According to rev-vdW-DF2//r2SCAN+rVV10, the reaction Si-H* + HfI4 → Si-I* + HfHI3 on Si(100)-(2×1), with one H on each dimer atom (1.18 nm² cell) (remark: r2SCAN+rVV10 missed its lab check on barriers) has an activation barrier from the adsorbed state of 0.98 eV and a ΔETS (vs. separated reactants) of 0.52 eV.